| compound | symmetry | case | theory | nearest-neighbour B–In distance, charge state 0 [angstrom] | B displacement from the ideal lattice site, charge state 0 [angstrom] | nearest-neighbour B–In distance, charge state -1 [angstrom] | B displacement from the ideal lattice site, charge state -1 [angstrom] | nearest-neighbour B–In distance, charge state -2 [angstrom] | B displacement from the ideal lattice site, charge state -2 [angstrom] |
|---|---|---|---|---|---|---|---|---|---|
| zinc-blende InP | F-43m | B on P's site | DD-RSH-CAM | 2.27 | 0.09 | 2.26 | 0.03 | 2.24 | 0.03 |